At the r²SCAN level, S substituting for O (SO) in Li8NbO6 [R-3] (with 16.7% sulfur) (remark: doubtful: a missing or small moment may come from starting with too little spin, or none) shows a density of states N(E) averaged over approximately EF ± 0.4 eV of 0.282 states/eV per atom.
According to GGA-PBEsol, La2SeS [P4/mmm] has a density of states N(E) averaged over approximately EF ± 0.4 eV of 0.571 states/eV per atom.
According to GGA-PBEsol, Ta2CN [P-6m2] has a density of states N(E) averaged over approximately EF ± 0.4 eV of 0.498 states/eV per atom.
At the AM05 level, Pb substituting for Sn (site 3 of 4) in NiAuSn6 [C2/m] (1 in 24) (remark: doubtful) shows a density of states N(E) averaged over approximately EF ± 0.4 eV of 0.473 states/eV per atom.
At the GGA-PBEsol level, a neutral Ge monovacancy (VGe) in Mo2Ru3Si3Ge2 [P2/m] (calculated in a cell of 30 atoms) shows a density of states N(E) averaged over approximately EF ± 0.4 eV of 0.562 states/eV per atom.
According to GGA-PBEsol, Ag2Sn2SiGe3Te8 [C2/m] has a density of states N(E) averaged over approximately EF ± 0.4 eV of 0.383 states/eV per atom and a mixing energy relative to AgSnGe2Te4 and AgSnSi2Te4 in the P2/m structure of -0.473 meV/atom.
According to LDA, a neutral Te-on-Ni antisite (Te_Ni) (8-fold site) in VNi2Te3 [P2_1/m] (calculated in a cell of 24 atoms) has a density of states N(E) averaged over approximately EF ± 0.4 eV of 0.684 states/eV per atom.
According to r²SCAN, S substituting for N (SN) (site 2 of 2) in Zr4AuN3 [P6_3/mmc] (substitution level 1/18) has a density of states N(E) averaged over approximately EF ± 0.4 eV of 0.407 states/eV per atom.
At the GGA-PBEsol level, CaCoGa4 [Pmma] shows a density of states N(E) averaged over approximately EF ± 0.4 eV of 0.340 states/eV per atom.
At the r²SCAN level, Pd substituting for Cu (PdCu) in Cu3AsS4 [P-43m] (with 8.33% palladium) shows a density of states N(E) averaged over approximately EF ± 0.4 eV of 0.367 states/eV per atom.
At the vdW-DF2 level, a neutral Mo vacancy in NbMoNi2Al4 [P-4m2] (32-atom cell) shows a density of states N(E) averaged over approximately EF ± 0.4 eV of 0.816 states/eV per atom.
At the LDA level, HfTiMoPd [P4mm] shows a density of states N(E) averaged over approximately EF ± 0.4 eV of 0.726 states/eV per atom.
At the HSE level, P substituting for Se (PSe) in Zr5Sb3Se [P6_3/mcm] (substitution level 1/4) shows a density of states N(E) averaged over approximately EF ± 0.4 eV of 0.469 states/eV per atom.
At the GGA-PBEsol level, a neutral Si monovacancy (VSi) (site 3 of 7) in Sn8Si7C [P1] (calculated in a cell of 32 atoms) shows a density of states N(E) averaged over approximately EF ± 0.4 eV of 0.226 states/eV per atom.
At the HSE level, a neutral Pt monovacancy (VPt) in Hf4FePt [P4/mcc] (calculated in a cell of 24 atoms) shows a density of states N(E) averaged over approximately EF ± 0.4 eV of 0.761 states/eV per atom.
At the SOGGA11 level, Co2Ag2CuRu [C2/m] shows a density of states N(E) averaged over approximately EF ± 0.4 eV of 1.038 states/eV per atom, a spin polarization near EF of -35.91 % and a maximum local spin moment of 1.811 μ_B.